Simulation summary

At the DFT-HSE06 level, a Pd_Si-H_i pair in diamond cubic Si (total magnetic moment 1 μB for q = 0 and 0 μB for q = -1) (remark: the spin is unsure; one vibration describes it poorly; such values missed their lab check) shows a Huang Rhys factor (charge 0, from the geometry of charge -1) of 7.9, an effective phonon energy (charge 0, along the 0/-1 configuration coordinate) of 24 meV, a Huang Rhys factor (charge -1, from the geometry of charge 0) of 11, an effective phonon energy (charge -1, along the 0/-1 configuration coordinate) of 18 meV, an emission width at 0 K (electron capture at charge 0) of 0.09 eV and an emission width at 0 K (hole capture at charge -1) of 0.06 eV. According to r2SCAN with HSE06 band edges + a hydrogenic model with r2SCAN's band mass, the point defect Ti_i in β-Ga2O3 (#12) (remark: a lower state may be missing; less sure for a partly filled d or f shell; the host's gap may be too narrow) has a transition level above valence band (+2/+1) of 4.08 eV, a transition level below conduction band (+2/+1) of 0.12 eV, a transition level above valence band (+1/0) of 4.17 eV and a transition level below conduction band (+1/0) of 0.03 eV. According to HSE06 on r2SCAN geometries, an In atom (bonded to 6 O; 3.81 Å from the defect) at an O vacancy (charge +2; the missing O was bonded to 2 In and 1 Ga; nearest metals In at 2.1 Å, In at 2.4 Å, Ga at 2.6 Å, Ga at 3.6 Å and In at 3.7 Å) in amorphous In-Ga oxide (In:Ga = 1:1) (remark: such values missed their lab check, which had only other elements; a learned potential made the glass; includes a lasting rearrangement of the glass) has a quadrupole coupling C_Q of ¹¹⁵In of -293 MHz. At the r2SCAN+rVV10 level, CO adsorbate on a clean NiAl(110) substrate (adsorbed without dissociation, 1.08/nm²) shows a deformation energy of the surface of 0.22 eV, a deformation energy of the adsorbate of 0.02 eV, an interaction energy of the deformed adsorbate and surface of -1.68 eV, a nonlocal dispersion term of the adsorption energy of -0.13 eV, a zero-point energy change on adsorption of 0.07 eV and a highest harmonic wavenumber of the adsorbate of 2052 cm-1. According to HSE06 ΔSCF, a Si atom (bonded to 3 O at 1.62 to 1.65 Å; 1.4 Å from the defect's centre; 4.0 Å into the amorphous SiO2 from the interface at the Ga face (0001) of GaN) at an O vacancy (charge 0; 3.6 Å into the amorphous SiO2 from the interface at the Ga face (0001) of GaN) in a stack of SiO2 on the polar faces of GaN (remark: atoms' shifts narrowly missed their lab check; one small model of the interface; the frozen core made Si's shifts 12% too large in test molecules) has a core-level Si 2p binding-energy shift (relative to the mean line inside the amorphous SiO2 without the defect) of -0.90 eV. According to DD-RSH-CAM, the point defect In_Ca in α-CaF2 (remark: a lower state may be missing; a further charge may be stable; this method missed its lab check) has a lowest stable charge of -5 e. According to ωB97M-V//ωB97X-D3(BJ), bond cleavage in isolated MoO(OH)2⁻ giving MoO(OH)⁻ + OH (remark: not checked against measurements) has a dissociation energy at 0 K of 4.61 eV. At the scalar-relativistic r2SCAN level, an isolated neutral I–Re atom pair (lowest potential curve found, separated-atom asymptote set to zero) (remark: not checked against measurements) shows an interaction energy (0.4 Å apart) of 8527.8 eV, an interaction energy (0.45 Å apart) of 5911.3 eV, an interaction energy (0.5 Å apart) of 4238.0 eV, an interaction energy (0.6 Å apart) of 2337.8 eV, an interaction energy (0.7 Å apart) of 1344.9 eV and an interaction energy (0.8 Å apart) of 798.2 eV. At the PBEsol ΔSCF on r2SCAN+rVV10 geometries level, a C atom (in C6H19GaN3; bonded to 3 H and N; C-N 1.44 Å; one of 4 alike) of reacted Ga(NMe2)3 (turned into C6H19GaN3 (with H from the slab, on O)) on α-cristobalite SiO2(101) with 4.9 Q³ silanols/nm² (surface concentration Γ = 0.61 nm⁻²) (remark: its lab check passed, but had no case like this; other products may be lower) shows a core-level C 1s binding energy (from the vacuum level of the adsorbate-free surface, calibrated to one measured line) of 291.31 eV. At the r2SCAN+rVV10//rev-vdW-DF2 level, the reaction CH3CH2CHC* → CH3CHCHC* + H* on Al-terminated θ-CuAl2(001) (remark: the same calculation in rev-vdW-DF2 missed its lab check) shows an activation barrier from the adsorbed reactant of 1.09 eV. At the LAK on r2SCAN geometries level, a Ga atom (bonded to 6 O; 3.68 Å from the defect) at interstitial H (charge -1; as H on metal; nearest metals Ga at 1.5 Å, Ga at 2.5 Å, In at 2.5 Å, Ga at 3.0 Å and Ga at 3.2 Å) in a-InGaO (In:Ga = 1:5) (remark: such values missed their lab check; a learned potential made the glass; usually not the lowest form at this charge; includes a lasting rearrangement of the glass; the sign means little, as η is near 1) shows a quadrupole coupling C_Q of ⁷¹Ga of -7.6 MHz. According to LAK on r2SCAN geometries, a Ga atom (bonded to 6 O; 3.34 Å from the defect) at interstitial H (charge -1; as a hydroxyl; nearest metals Zn at 2.4 Å, In at 2.7 Å, In at 2.8 Å, Ga at 2.9 Å and In at 3.1 Å) in amorphous In-Ga-Zn oxide (In:Ga:Zn = 2:2:1) (remark: such values missed their lab check; a learned potential made the glass; metals trap two of the electrons, and in HSE06 such forms are almost never as stable as charge +1) has a quadrupole coupling C_Q of ⁷¹Ga of 6.6 MHz.